Calculated properties

compound & symmetry & case & method & remark & result \\
\hline
tetragonal PuRh2Si2 & I4/mmm & biaxial ε∥ = +3%, (100) plane & TASK & not the ground state & net magnetic moment 1.2 μB per atom \\
orthorhombic Au4InSb3 & Cmmm & biaxial ε∥ = +0.75%, (010) plane & BEEF-vdW & - & volume 25 Å³ per atom \\
monoclinic BaHfSb2O8 & C2/m & - & hybrid DFT (HSE06) & - & theoretical band gap 4.3 eV \\
Sn2AsP & Amm2 & - & DFT-PBEsol & - & formation energy -0.1 eV per atom \\
KMg4PAs2 & P4/mmm & at 3 GPa & DFT (r2SCAN) & doubtful & mean electron effective mass 0.39 electron masses \\
rhombohedral BSe & R-3m & at p = 2 GPa & r2SCAN+D3(BJ) & - & volume 15 Å³ per atom \\
hexagonal YCl3 & P63/m & - & DFT-PBEsol & - & shear modulus (Hill average) 20.80 GPa; Young's modulus (Hill average) 53.04 GPa; elastic constant C11 52.98 GPa; elastic constant C12 18.51 GPa; elastic constant C13 42.20 GPa \\
orthorhombic AlNbO4 & P21212 & biaxial ε∥ = -0.5%, (100) plane & evGW0@r2SCAN & - & theoretical smallest direct gap 4.488 eV \\
rhombohedral Ca2Co3Cd & R-3m & parallel spins & DFT (LDA) & - & density of states within about 0.2 eV of the Fermi level 0.872 states/eV per atom; spin polarisation near the Fermi level -51.87 %; largest spin moment on one atom 1.301 μB \\
KYNiCl6 & P312 & - & DFT-PBEsol & - & volume 28 Å³ per atom \\
hexagonal FeTiAs & P-62m & - & rSCAN & doubtful: it relaxed to a cell whose proportions differ from the given one's by over 8% & net magnetic moment 0.7 μB per atom \\
Ni2Fe2Co2Pd & Cm & R3m order with 25% unlike pairs & HSEsol & doubtful: the cells may be in different spin or electronic states, so their differences needn't come from the stated change & net magnetic moment 1.7 μB per atom \\
tetragonal SmFe2C2 & I4/mmm & biaxial ε∥ = +1.5%, (100) plane & DFT-PBEsol & - & volume 12 Å³ per atom \\
hexagonal Nb2V3N5 & P-6m2 & - & DFT-PBEsol & - & density of states within about 0.2 eV of the Fermi level 0.173 states/eV per atom \\
trigonal ordered CsLaTe0.5Se1.5 & P3m1 & - & optPBE-vdW & - & hole mass (harmonic mean over directions) 0.788 m_e; shear modulus (Hill average) 16.60 GPa; Young's modulus (Hill average) 42.09 GPa; elastic constant C11 52.03 GPa; elastic constant C12 20.19 GPa \\
tetragonal LaCo2B2 & I4/mmm & - & DFT (LDA) & - & density of states within about 0.2 eV of the Fermi level 0.431 states/eV per atom \\
tetragonal RbCd2Zn2As3 & P-4m2 & - & DFT (r2SCAN) & - & formation energy -0.3 eV per atom \\
tetragonal Ca2Ir3As4 & P4mm & under uniaxial strain of +1.5% in the [001] direction & DFT-PBEsol & - & theoretical band gap 0.0 eV \\
cubic Ba2AlNbO6 & Fm-3m & - & hybrid DFT (HSE06) & - & lattice constant a 7.946 Å; density 6.494 g/cm³; mean distance to the nearest neighbour 2.144 Å; shortest distance from Ba to its first shell of neighbours 2.809 Å; longest distance from Ba to its first shell of neighbours 2.809 Å \\
Rb2WBr6 & Fm-3m & on the lattice of Rb2UBr6 & DFT-PBEsol & - & density of states within about 0.2 eV of the Fermi level 1.325 states/eV per atom \\
trigonal ordered In0.5Ga0.25Al0.25Sb & P3m1 & - & PET-OMAD-S (machine-learned potential) & - & formation energy -0.1 eV per atom \\
orthorhombic ordered Sn0.5Si0.5C3 & Amm2 & under uniaxial strain of -1% in the [010] direction & rev-vdW-DF2 & doubtful: the k-mesh, or the interpolation on it, may be too coarse & reflectance at 589 nm 20.21 %; refractive index at 589 nm 2.222; extinction coefficient at 589 nm 0.871 \\
VSn & P213 & - & r2SCAN+SOC & - & density of states within about 0.2 eV of the Fermi level 0.647 states/eV per atom \\
monoclinic Ca2SiS4 & P21/m & using the Sr2SiS4 cell parameters & hybrid DFT (HSE06) & - & mean distance to the nearest neighbour 2.337 Å; mean distance from the Ca site to its 6 nearest neighbours 3.023 Å \\
cubic MnAuCoGe & F-43m & - & DFT (LDA) & - & formation energy 0.2 eV per atom \\
triclinic C8H10FNO & P-1 & - & DFT (LDA) & - & theoretical smallest direct gap 2.871 eV \\
tetragonal AlSr2NbO6 & P4/mmm & ordered, space group P4/mmm, 33% unlike pairs & DFT-PBEsol & - & volume 12 Å³ per atom \\
rhombohedral ZnGeSe3 & R-3 & - & hybrid DFT (HSE06) & - & theoretical band gap 0.8 eV \\
hexagonal Sc6MnAs2 & P-62m & - & DFT-PBEsol & - & density of states within about 0.2 eV of the Fermi level 0.742 states/eV per atom \\
trigonal PtPd2Te3Se3 & P3m1 & - & DFT (r2SCAN) & - & density of states within about 0.2 eV of the Fermi level 0.394 states/eV per atom \\
orthorhombic Fe2PtNi4 & Imm2 & - & hybrid DFT (HSE06) & doubtful: it includes the strain energy of another functional's geometry & formation energy -0.2 eV per atom \\
rhombohedral Sc2AsTe & R-3m & under uniaxial strain of +2% in the [11-20] direction & r2SCAN+SOC & - & density of states within about 0.2 eV of the Fermi level 0.483 states/eV per atom; mean Fermi velocity 4.523 10⁵ m/s \\